We ran LDA on the (010) ordered In0.5Al0.5S surface (space group Ima2) (4.5 Å slab) and found that its theoretical minimum direct energy gap is 1.857 eV.
We ran SevenNet-l3i5 (machine-learned potential) on ScTi3Co6Ni2 (space group R3m) and found that its VRH shear modulus G is 56.21 GPa, its Hill-averaged Young's modulus is 150.8 GPa, its C11 is 263.1 GPa, its C12 is 138.1 GPa, its C13 is 108.7 GPa and its C33 is 207.3 GPa.
We ran PBEsol on LiMgInO3 (space group Imm2) and found that its E_form is -2.14 eV/atom.
We ran r2SCAN on a neutral Sn monovacancy in Zr5AgSn3 (space group P63/mcm) (36 atoms per supercell, pure elements as reference) and found that its ΔEf is 3.20 eV.
When a neutral Pd monovacancy in BaLaPd2As2 (space group P-3m1) (24-atom supercell) is calculated with PBEsol, the density of states within about 0.4 eV of the Fermi energy is 0.371 states/eV per atom.
When Hf6HgBi2 (space group P-62m) is calculated with PBEsol, the E_form is -0.15 eV/atom.
When a neutral native Cr interstitial in Cr2Ta2C3 (space group P-1) (35-atom supercell) is calculated with r2SCAN, the density of states within about 0.4 eV of the Fermi energy is 0.501 states/eV per atom.
We ran N12 on LaRu2AlO6 (space group Pmn21) and found that its density of states within about 0.4 eV of the Fermi energy is 0.638 states/eV per atom.